First-principles data

Calculations on SiHCl on the (0001) surface of ruthenium with r2SCAN+rVV10//rev-vdW-DF2 (remark: the same calculation in rev-vdW-DF2 missed its lab check; some starts fell apart, so it may be short-lived) yield a formation energy relative to SiH4(g), HCl(g) and H2(g) of -3.18 eV.

Calculations on CH3CCHC(C)O adsorbed on Mo(321) with optB88-vdW//rev-vdW-DF2 (remark: the same calculation in rev-vdW-DF2 missed its lab check) yield a formation energy relative to CH4(g), H2O(g) and H2(g) of 3.20 eV.